Computed values

Formula  Symmetry  System  Functional  Result
ScAgGa  P63/mmc  -  GAM  mean density of states in a window of roughly ±0.2 eV centred on E_F 0.783 states/eV per atom
rhombohedral FeIr2Pd  R3m, rhombohedral  -  DFT (PBEsol)  mean density of states in a window of roughly ±0.2 eV centred on E_F 1.117 states/eV per atom; average Fermi velocity 3.381 10⁵ m/s; spin polarisation of the electronic states near the Fermi level 38.99 %; maximum local spin moment 1.873 Bohr magnetons
(1 0 0)-oriented monoclinic Mg5HfAu6 surface  C2/m, monoclinic  film 20.9 angstroms in thickness  SG4  mean density of states in a window of roughly ±0.2 eV centred on E_F 0.389 states/eV per atom
monoclinic ordered Hf0.5Zr0.25Ti0.25Te2  C2/m, monoclinic  2D form, layer count 1  HSE03  mean density of states in a window of roughly ±0.2 eV centred on E_F 0.222 states/eV per atom